First-principles data

r2SCAN+rVV10 predicts that LiCaAs [P-62m] has a formation energy of -1.23 eV/atom.

r2SCAN predicts that Ce6Pd16Al7 [Fm-3m] has a density of 8.69 g/cm³, an energy above competing phases of 32 meV/atom, a cohesive energy of 4.79 eV/atom and a states at Fermi level of 0.98 per eV per atom.

r2SCAN predicts that Li2TaAl [F-43m] has a formation energy of 0.35 eV/atom.

r2SCAN gives the v_O⁰ defect in KDySiO4 [Pnma] (O-rich growth conditions) a formation energy of 6.21 eV.

r2SCAN+rVV10 gives the v_W⁰ defect in 2H-tungsten sulfoselenide a change of the net moment by a vacancy of 0.00 μB.

r2SCAN gives Pt4Ge3 [I-43d] a volume of 18.2 Å³/atom.

r2SCAN predicts that Pd2AlGe2 [P-3m1] has a volume of 16.9 Å³/atom.

r2SCAN predicts that a SrLa2Al3O9(101) slab [P4/mmm] has a surface energy of 1.31 J/m2.

HSE06 gives PbLu2UO8 [I-4m2] a formation energy of -2.75 eV/atom.

r2SCAN predicts that WOs3 [Pmmn] has a magnetic moment of 0.00 μB/atom.

r2SCAN+rVV10 gives Li2PbGeTe4 [I-42m] a formation energy of -0.55 eV/atom.

r2SCAN+rVV10 predicts that RbLi4AsI2 [P4/mmm] has a magnetic moment of 0.00 μB/atom.

r2SCAN predicts that Mg9NiAg6 [Pm-3m] has a shear modulus of 28 GPa and a Young's modulus of 75 GPa.

r2SCAN gives the (001) surface of CsSrRu4Ge2As2 [P4/mmm] a surface energy of 0.32 J/m2.

r2SCAN gives chromium tantalate [Pbcn] a largest atomic moment of 2.34 μB, a magnetisation of 0.00 T and a lead of parallel spins over the best other order of -48 meV per magnetic atom.

r2SCAN+rVV10 predicts that the (11-20) surface of AcSi2 [P6/mmm] has a work function of 3.32 eV.

r2SCAN predicts that NiRh3Al5O [P-4m2] has a density of 6.82 g/cm³, an energy above competing phases of 126 meV/atom, a cohesive energy of 5.46 eV/atom and a states at Fermi level of 0.25 per eV per atom.

r2SCAN gives Mn3N [I4/mmm] a formation energy of -0.33 eV/atom. In the lab, Mn3N (phase not stated) shows a formation enthalpy of -31.2 kcal/mol (298 K).

r2SCAN predicts that KNiGa4Ge2 [P4/mmm] has a theoretical band gap of 0.00 eV.

LAK gives Ca2Zr3O8 [P-1] a theoretical least direct gap of 4.22 eV.

r2SCAN predicts that Mg3HgB6O13 [Cmm2] has a magnetic moment of 0.00 μB/atom.

r2SCAN gives the (100) surface of ScHfVSiO8 [I-4m2] a surface energy of 0.88 J/m2.

r2SCAN predicts that Na2BaCuGaSi3 [Pmn2_1] has a volume of 23.5 Å³/atom.

r2SCAN+rVV10 predicts that Hg2CdTe2S [Cmc2_1] has a magnetic moment of 0.00 μB/atom.